compound	symmetry	system	method	result
TaW2SnS8	#156	[11-20] axis strained by +3%, remaining dimensions unchanged	r2SCAN+D3(BJ)	mean distance to the closest neighbouring atom 2.463 Å; smallest first-neighbour distance of tin 2.521 Å; longest Sn bond length in the first coordination shell 2.541 Å
stannite Ag2ZnSiSe4	-	-1.5% (001) biaxial strain, out-of-plane dimension fixed	DFT-HSE06	mean distance to the closest neighbouring atom 2.390 Å; smallest first-neighbour distance of silver 2.629 Å; longest Ag bond length in the first coordination shell 2.629 Å
Rb2TlBr3	#71	lattice fixed to that of K2TlBr3	DFT-PBEsol	mean distance to the closest neighbouring atom 3.253 Å; Rb-site bond length averaged over the 6 nearest neighbours 3.296 Å
ordered NbWS3.5Se0.5	#156	shear strain of +1.8% between the [1-100] and [0001] directions	r2SCAN+D3(BJ)	mean distance to the closest neighbouring atom 2.446 Å; smallest first-neighbour distance of selenium 2.571 Å; longest Se bond length in the first coordination shell 2.573 Å
Ir3Sn4	#12	[100] axis strained by -3.6%, remaining dimensions unchanged	DFT-PBEsol	mean distance to the closest neighbouring atom 2.632 Å; smallest first-neighbour distance of tin 2.583 Å; longest Sn bond length in the first coordination shell 2.919 Å
Mg2Cd5STe6	Cm	+2% uniaxial strain along [010], other dimensions held	DFT-r2SCAN	mean distance to the closest neighbouring atom 2.742 Å; smallest first-neighbour distance of cadmium 2.590 Å; longest Cd bond length in the first coordination shell 2.865 Å
CsKAu2Cl8	C2	+3% shear strain between [010] and [001]	DFT-HSE06	mean distance to the closest neighbouring atom 2.489 Å; smallest first-neighbour distance of cesium 3.596 Å; longest Cs bond length in the first coordination shell 3.757 Å
Zr2InN MAX phase	-	+1.6% (0001) biaxial strain, out-of-plane dimension fixed	DFT-r2SCAN	mean distance to the closest neighbouring atom 2.507 Å; smallest first-neighbour distance of nitrogen 2.292 Å; longest N bond length in the first coordination shell 2.292 Å
SrMn2N3	#63	lattice fixed to that of BaMn2N3	DFT-r2SCAN	mean distance to the closest neighbouring atom 2.001 Å; Sr-site bond length averaged over the 18 nearest neighbours 3.293 Å
CsErCdTe3	#63	[001] axis strained by +1.5%, remaining dimensions unchanged	DFT-PBEsol	mean distance to the closest neighbouring atom 3.015 Å; smallest first-neighbour distance of cadmium 2.783 Å; longest Cd bond length in the first coordination shell 2.834 Å
Rb3VTe4	#217	lattice fixed to that of K3VTe4	DFT-HSE06	mean distance to the closest neighbouring atom 2.859 Å; Rb-site bond length averaged over the 4 nearest neighbours 3.479 Å
NiO	#160	-	DFT-r2SCAN	mean distance to the closest neighbouring atom 1.922 Å; a 3.050 Å; Ni-site bond length averaged over the 4 nearest neighbours 1.938 Å
Al5Cd	#51	lattice fixed to that of Al5Zn	DFT-r2SCAN	mean distance to the closest neighbouring atom 2.693 Å; Cd-site bond length averaged over the 11 nearest neighbours 2.794 Å
ordered CdS0.75Se0.25	#6	shear strain of +1.5% between the [100] and [001] directions	DFT-HSE06	mean distance to the closest neighbouring atom 2.562 Å; smallest first-neighbour distance of selenium 2.632 Å; longest Se bond length in the first coordination shell 2.659 Å
ordered W0.25Mo0.75Se2	#187	-3% (0001) biaxial strain, out-of-plane dimension fixed	HSE06+D3	mean distance to the closest neighbouring atom 2.489 Å; smallest first-neighbour distance of molybdenum 2.487 Å; longest Mo bond length in the first coordination shell 2.487 Å
Ag2Cu2AlInGa2Se4Te4	C2	+2% biaxial strain in the (100) plane, other dimensions held	DFT-r2SCAN	mean distance to the closest neighbouring atom 2.550 Å; smallest first-neighbour distance of silver 2.676 Å; longest Ag bond length in the first coordination shell 2.796 Å
NiPdSn2S6	#8	lattice fixed to that of PdPtSn2S6	r2SCAN+rVV10	mean distance to the closest neighbouring atom 2.344 Å; Ni-site bond length averaged over the 4 nearest neighbours 2.271 Å
Pt3Al	Pm-3m	+2% biaxial strain in the (111) plane, other dimensions held	DFT-r2SCAN	mean distance to the closest neighbouring atom 2.770 Å; smallest first-neighbour distance of platinum 2.770 Å; longest Pt bond length in the first coordination shell 2.806 Å
NbTi6Mo	#123	lattice fixed to that of NbW6Mo	DFT-PBEsol	mean distance to the closest neighbouring atom 2.718 Å; Ti-site bond length averaged over the 8 nearest neighbours 2.740 Å
CdZnPbSe4	#82	lattice fixed to that of CdZnSnSe4	DFT-HSE06	mean distance to the closest neighbouring atom 2.522 Å; Pb-site bond length averaged over the 4 nearest neighbours 2.626 Å
Mn3Co2PtIr2	#42	lattice fixed to that of Mn3Co2PtNi2	DFT-PBEsol	mean distance to the closest neighbouring atom 2.473 Å; Ir-site bond length averaged over the 12 nearest neighbours 2.531 Å
MgSc3C	#65	lattice fixed to that of MgSc3O	DFT-r2SCAN	mean distance to the closest neighbouring atom 2.407 Å; C-site bond length averaged over the 6 nearest neighbours 2.243 Å
V10CuAu	C2/m	+1.5% shear strain between [010] and [100]	DFT-r2SCAN	mean distance to the closest neighbouring atom 2.485 Å; smallest first-neighbour distance of gold 2.635 Å; longest Au bond length in the first coordination shell 3.032 Å
Ra2LaOsO6	Fm-3m	+3% biaxial strain in the (001) plane, other dimensions held	DFT-r2SCAN	mean distance to the closest neighbouring atom 2.263 Å; smallest first-neighbour distance of osmium 1.988 Å; longest Os bond length in the first coordination shell 2.017 Å